Computed values

Ag3 Bi3 Mn1 Se8 (R-3m) / r2SCAN+rVV10 / vibrational free energy (50 K): 17 meV/atom / vibrational free energy (100 K): 10 meV/atom / vibrational free energy (200 K): -21 meV/atom / vibrational free energy (298 K): -63 meV/atom / vibrational free energy (600 K): -236 meV/atom / vibrational free energy (1000 K): -526 meV/atom